| formula | system | functional | e²qQ/h for ⁶⁹Ga [MHz] | η<sub>Q</sub> | net unpaired spin inside the atomic Voronoi polyhedron [electrons] | atomic s spin population ρ<sub>s</sub> (PAW sphere) [electrons] | N<sub>p</sub>↑ − N<sub>p</sub>↓ in the atom's PAW sphere [electrons] | d-orbital spin population in the atom's PAW sphere [electrons] |
|---|---|---|---|---|---|---|---|---|
| GaN | S<sub>N</sub>-Va<sub>N</sub> pair, charge +1, spin 1/2, about C1 symmetry, nucleus: Ga with 3 N at 1.93 to 1.95 Å, with the most spin | HSE06 | 38.5 | 0.37 | 0.167 | 0.033 | 0.054 | 0.006 |